At the PBE+D3(BJ) level, a sheet of tetragonal BiOCl (thickness of 2 layers) shows a computed smallest direct gap of 3.205 eV. In experiments on bulk BiOCl (P4/nmm), the smallest direct gap is 3.5 eV (298 K, optical absorption).